Calculated properties

r²SCAN run on WNi2Co [Ama2, No. 40] (remark: doubtful: the cells may be in different spin or electronic states, so their differences needn't come from the stated change) finished: density of electronic states g(E) within roughly 0.4 eV on either side of the Fermi level = 0.772 states/eV per atom
r²SCAN run on Zr2Ta3C5(001) [I4/mmm, No. 139], t_film = 11.3 Å finished: density of electronic states g(E) within roughly 0.2 eV on either side of the Fermi level = 0.293 states/eV per atom
PBEsol run on Rh2Co3 [P-6m2], Ru substituting for Rh (next to 6 Co and 6 Rh), 25% Ru finished: density of electronic states g(E) within roughly 0.4 eV on either side of the Fermi level = 1.213 states/eV per atom, spin polarization ratio near the Fermi energy = -11.67 %, total magnetization of the cell = 9.254 μB, largest local magnetic moment (spin contribution) = 1.655 μB
LDA run on NiCu2Zn3 [P4/mmm], (110) surface, 5.6 Å film finished: γ_surf = 2.27 J m⁻²
HSE06 run on Ti6Ga2C(111) [Fm-3m, No. 225], t_film = 4.7 Å finished: magnetization M = 0.90 μB/atom
BLYP run on CaMg2Pd9 [P4/mmm], Au substituting for Pd (site 3 of 4), 1 in 18 finished: density of electronic states g(E) within roughly 0.4 eV on either side of the Fermi level = 0.768 states/eV per atom
PBEsol run on Ag2CdSiS4(100) [I-42m, No. 121], t_film = 11.0 Å finished: γ_surf = 0.68 J m⁻²
r²SCAN run on NiPbF6 [R-3, No. 148] finished: magnetization M = 0.25 μB/atom
r²SCAN+D3(BJ) run on Rh5Ge2Si(100) [Pbam, No. 55], t_film = 10.7 Å finished: density of electronic states g(E) within roughly 0.2 eV on either side of the Fermi level = 0.643 states/eV per atom
PBEsol run on Ti3NbCo4Cu2 [Amm2] finished: density of electronic states g(E) within roughly 0.4 eV on either side of the Fermi level = 0.823 states/eV per atom, modulus of rigidity (Hill average) = 69.30 GPa, VRH Young's modulus = 184.7 GPa, ω_max(Γ) of the simulation cell = 316.8 cm-1, VRH Poisson's ratio = 0.333, speed of sound (longitudinal, polycrystalline) = 6.002 km/s
PET-OMat-S (machine-learned potential) run on Ca2CdSi [Fm-3m, No. 225] finished: volume = 25.5 Å³ per atom
rVV10 run on Sn3S5Se [P31m, No. 157], nanosheet, 2-layer (remark: doubtful) finished: ionization energy = 6.56 eV
r²SCAN run on AuCu3In [Imma, No. 74] finished: volume = 14.6 Å³ per atom
PBEsol run on nickel monoxide (NiO) [R-3m, No. 166] finished: largest local magnetic moment (spin contribution) = 1.306 μB [experiment: ordered moment 1.8 μB (NaCl type, rhombohedrally distorted, for Ni)]
PBEsol run on Ti6W3CoNi2 [Cmmm, No. 65] finished: volume = 14.3 Å³ per atom
LDA run on 3R-tantalum diselenide [R3m, No. 160], Bi incorporated on the Ta sublattice (Bi_Ta), 6.25% Bi doping finished: density of electronic states g(E) within roughly 0.4 eV on either side of the Fermi level = 0.570 states/eV per atom